First-principles data

| crystal | space group | theory | result |
|---|---|---|---|
| ClH$_{4}$NO | No. 14 | r2SCAN+rVV10 | field gradient Vzz (N) 8.49 ×10²¹ V/m²; field gradient's asymmetry (N) 0.06; quadrupole coupling size (N) 4.20 MHz; highest NQR line (N) 3.21 MHz; field gradient Vzz (Cl) -1.71 ×10²¹ V/m²; field gradient's asymmetry (Cl) 0.97 |
| AlCuTb | No. 189 | DFT-r2SCAN | nearest neighbours (Cu–Al) 2.58 Å; nearest neighbours (Tb–Cu) 2.91 Å |
| La2IrGa2 | C2/m | DFT-r2SCAN | resistivity times mean free path along worst axis 37.3 ×10⁻¹⁶ Ω m² |
| Hf$_{3}$IrSb$_{2}$Zr$_{3}$ | No. 189 | DFT-r2SCAN | field gradient Vzz (Hf) -12.0 ×10²¹ V/m²; field gradient's asymmetry (Hf) 0.76; quadrupole coupling size (Hf) 975 MHz; highest NQR line (Hf) 196 MHz; field gradient Vzz (Zr) 6.02 ×10²¹ V/m²; field gradient's asymmetry (Zr) 0.71 |